We ran HSE06 on BaSr₃O₄ [Cmmm] and found that its average volume per atom is 18.2 Å^3/atom.
When Ba₄PI₄Br [C2/m] is calculated with r²SCAN (remark: doubtful: the cell and its end members may not have kept one structure), the formation energy referenced to the C2/m phases of Ba₄PI₅ and Ba₄PBr₅ is 11.22 meV atom⁻¹.
We ran SOGGA on hafnium indium carbide MAX phase and found that its D(E) averaged from about 0.2 eV below to about 0.2 eV above EF is 0.244 states/eV per atom.
When Ca4Zn4SiGe3 [Imm2] is calculated with HSEsol, the average volume per atom is 21.1 Å^3/atom.
When LuAgO₂ [P6₃/mmc] is calculated with PBEsol, the low-frequency dielectric constant is 11.2.
When GeSi₆C [P3m1] is calculated with PBEsol (remark: without LO-TO splitting), the ω_max(Γ) is 631 cm-1.
We ran optB88-vdW on BaSrLa2Se6 [Cm] and found that its calculated smallest direct gap is 2.379 eV.
We ran PBEsol on Cs₃RbAu₄ [Pm3̄m] and found that its conduction-band effective mass is 0.33 m0.
When ZrHfGe₂O₈ [Immm] (at 5 gigapascals) is calculated with optB88-vdW, the calculated energy gap is 1.54 eV.
We ran HSE06 on Ga₃AlBP₅ [Imm2] and found that its calculated smallest direct gap is 1.470 eV.
We ran rSCAN on CrB-type nickel monoboride and found that its calculated energy gap is 0.00 eV. Experimentally, NiB (Cmcm) has a band gap of 0 eV (metallic, no gap).
When CuTiGe [I4/mmm] is calculated with r²SCAN, the D(E) averaged from about 0.2 eV below to about 0.2 eV above EF is 0.335 states/eV per atom, the directionally averaged bare plasma frequency is 3.825 eV, the ωp (basal plane) is 4.069 eV, the Drude ħω_p (c-axis component) is 3.283 eV, the direction-averaged resistivity scaling figure of merit (ρ0λ) is 17.47 10⁻¹⁶ Ω m² and the ab-plane ρ × λ is 15.73 10⁻¹⁶ Ω m².
We ran optPBE-vdW on CrCuTe₄ [P2/m] and found that its average volume per atom is 27.1 Å^3/atom.
We ran PBEsol on Nb₃W [Fm3̄m] and found that its Debye temperature from elastic constants is 264.4 K.
When ScInGa₂N₄ [I4̄] is calculated with PBEsol (remark: without LO-TO splitting), the ω_max(Γ) is 627 cm-1.
When WNbC2 [Pmm2] is calculated with MACE-MPA-0 (machine-learned potential) (remark: without LO-TO splitting), the ω_max(Γ) is 567 cm-1.
We ran HSE06 on Ta₂Li [P2₁/m] (at 10 gigapascals) (remark: without LO-TO splitting) and found that its ω_max(Γ) is 489 cm-1.
We ran SevenNet-0 (machine-learned potential) on GeSn₂ [P3m1] (uniaxial [0001] strain of +4.5%) (remark: without LO-TO splitting) and found that its ω_max(Γ) is 201 cm-1.
We ran HSE06 on SrMoIr [P4/nmm] and found that its c33 is 63.31 GPa, its c44 is 29.00 GPa, its Poisson's ratio from the Hill-averaged bulk and shear moduli is 0.318, its polycrystalline P-wave velocity is 3.672 km s⁻¹, its transverse elastic wave velocity in the polycrystal is 1.899 km s⁻¹ and its Debye temperature from elastic constants is 219.1 K.
When In5Ga2Sb7 [I-4m2] is calculated with HSE06, the calculated smallest direct gap is 0.293 eV.
We ran r²SCAN+SOC on NbPt [Amm2] (+1% [001] uniaxial strain, lateral dimensions fixed) and found that its D(E) averaged from about 0.2 eV below to about 0.2 eV above EF is 0.868 states/eV per atom.
We ran PET-OMat-S (machine-learned potential) on BaSrHgP₂ [Cmc2₁] and found that its average volume per atom is 29.1 Å^3/atom.
When CoCuSn4 [P4/mmm] is calculated with HSE06 (remark: without LO-TO splitting), the ω_max(Γ) is 189 cm-1.
When Sc₂SnSe₄ [C2/m] is calculated with HSE06, the calculated energy gap is 0.67 eV.
We ran SG4 on Ba₃SrGe₂Se₈ [Pm] and found that its ΔEf is -1.33 eV atom⁻¹.
We ran r²SCAN on MgZn₃S₂Se₂ [Pm] and found that its frequency of the lowest Γ-point optical mode (negative values denote imaginary frequencies) is 58.17 cm-1.
When Fe₂PtPd [P4/mmm] is calculated with HSE06, the frequency of the lowest Γ-point optical mode (negative values denote imaginary frequencies) is 125.8 cm-1.
When Cu₃Au₂Sn [C2/m] (ε_biax = -3% in the (010) plane) is calculated with r²SCAN-L, the average volume per atom is 16.0 Å^3/atom.
When FeN₂ (iron dinitride) [Pnnm] is calculated with SCAN+rVV10 (remark: doubtful: it relaxed to a cell whose proportions differ from the given one's by over 8%), the magnetic moment is 0.60 μ_B/atom.
We ran MACE-MPA-0 (machine-learned potential) on Ga₄NP₂Sb [P3m1] (+2% [11̄00] uniaxial strain, lateral dimensions fixed) (remark: without LO-TO splitting) and found that its ω_max(Γ) is 484 cm-1.
When V₃MoRu₂ [P4/mmm] is calculated with PET-OMAD-S (machine-learned potential), the average volume per atom is 13.4 Å^3/atom.
When TaZrCN [Pmm2] is calculated with PBEsol, the bulk elastic modulus is 297 GPa.